Calculated properties

formula, method, Sc-C distance in the transition state (breaking bond) [Å], C-H distance in the transition state (forming bond) [Å], magnitude of the transition state's imaginary frequency (rigid slab) [cm-1], net Bader charge on the adsorbate in the transition state [e], zero-point correction to the forward barrier [eV]
the reaction Sc(CH3CH(CH2)CH3)Cp2* + H* → ScCp2* + CH3CH(CH3)CH3* on Al/Sc-terminated Al3Sc(111), rev-vdW-DF2, 2.40, 1.94, 247, -0.65, -0.06